{"compound": "manganese monoselenide", "space_group": "P63/mmc", "system": "+−+− spin arrangement", "method": "HISS", "magnetization M [μB/atom]": 0.00}
{"compound": "TiPt3Se6Te2", "space_group": "P3m1", "method": "HSE12", "remark": "doubtful: the k-mesh, or the interpolation on it, may be too coarse", "magnetization M [μB/atom]": 0.01}
{"compound": "FeCo7", "space_group": "P-6m2", "method": "HSE06", "remark": "doubtful: the cell isn't fully relaxed", "magnetization M [μB/atom]": 2.18}
{"compound": "UPt2In", "space_group": "Fm-3m", "method": "r2SCAN", "remark": "not the ground state", "magnetization M [μB/atom]": 0.54}
{"compound": "CoPt12Rh3", "space_group": "P4/mmm", "method": "SOGGA", "magnetization M [μB/atom]": 0.22}
{"compound": "Fe5Sn", "space_group": "P4/mmm", "method": "AM05", "magnetization M [μB/atom]": 2.02}
{"compound": "PtNiF2", "space_group": "R-3m", "system": "+3.6% (0001) biaxial strain", "method": "rev-vdW-DF2", "magnetization M [μB/atom]": 0.53}
{"compound": "C20H16Br4FeS8Se8", "space_group": "P-1", "method": "SCAN+rVV10", "magnetization M [μB/atom]": 0.08}
{"compound": "Co2Ag2CuRu", "space_group": "C2/m", "method": "PBEsol", "magnetization M [μB/atom]": 0.79}
{"compound": "cesium tetrafluoromanganate(II)", "space_group": "I4/mmm", "method": "WC", "magnetization M [μB/atom]": 0.00}
{"compound": "Mn4Pt2CuAg", "space_group": "C222", "method": "PBEsol", "magnetization M [μB/atom]": 0.03}
{"compound": "B2 NiMn", "space_group": "Pm-3m", "system": "-0.5% (001) biaxial strain", "method": "HSE06", "magnetization M [μB/atom]": 2.50}
{"compound": "barium nickel tungstate", "space_group": "Fm-3m", "method": "PBEsol", "magnetization M [μB/atom]": 0.20}
{"compound": "Cd2Ru3O8", "space_group": "C2/m", "method": "HSE06", "magnetization M [μB/atom]": 0.31}
{"compound": "ilmenite-type MnGeO3", "space_group": "R-3", "system": "-1.5% biaxial strain in the (0001) plane, other dimensions held", "method": "r²SCAN+rVV10", "magnetization M [μB/atom]": 0.00}
{"compound": "Fe2Au6Li", "space_group": "C2/m", "method": "PBEsol", "magnetization M [μB/atom]": 0.71}